1. Cu₄MnNiGe₂S₈ (space group Amm2): DFT (r2SCAN) (remark: doubtful: it includes the strain energy of another functional's geometry) mixing enthalpy with respect to I4̄2m Cu₂MnGeS₄ and I4̄2m Cu₂NiGeS₄ -0.417 meV atom⁻¹